formula; symmetry; case; theory; remark; result
ordered Ga0.5Al0.5As; P3m1; +1% biaxial strain in the (0001) plane; DFT-LDA; -; volume 22.6 Å³ per atom
In4AlSb3P2; Cm; -; DFT (PBEsol); -; "shear modulus (Hill average) 25.96 GPa; Young's modulus (Hill average) 66.84 GPa; highest zone-centre vibration of the computed cell 403.4 cm⁻¹; energy of mixing from In4AlSb5 and In4AlP5 in the Imm2 structure 32.23 meV/atom; Poisson's ratio (Hill average) 0.288; Vickers hardness (empirical estimate) 3.919 GPa"
LuTaSe4; P2/c; -3% uniaxial strain along [010], other dimensions held; PET-OMat-S (machine-learned potential); without LO-TO splitting; highest zone-center phonon frequency 264 cm⁻¹
MgNa2SiSe4; I-42m; -; r2SCAN meta-GGA; -; mean electron effective mass 0.27 electron masses
ZnAlPS; R3m; -1% biaxial strain in the (10-10) plane; PET-MAD-S 1.6 (machine-learned potential); -; "energy relative to the unstrained cell 1.733 meV/atom; mean in-plane stress, positive in tension -1.466 GPa"
Ta2Nb2Co4Si3Ge; I-42m; -; HLE17; doubtful; hole mass (harmonic mean over directions) 0.549 m_e
ordered Sn0.25Ge1.75Pb; P3m1; -; r²SCAN+rVV10; -; volume 29.2 Å³ per atom
Na2AgNbO4; I-42m; -; DFT (PBEsol); -; "hole mass (harmonic mean over directions) 2.138 m_e; shear modulus (Hill average) 14.28 GPa; Young's modulus (Hill average) 39.49 GPa; elastic constant C11 66.52 GPa; elastic constant C12 54.42 GPa"